Computed values

FrCrF6 (R-3m, rhombohedral), opposite spins on successive (10-11) layers | r2SCAN meta-GGA | crystal density: 4.475 g/cc | average nearest-neighbour interatomic distance: 1.951 Å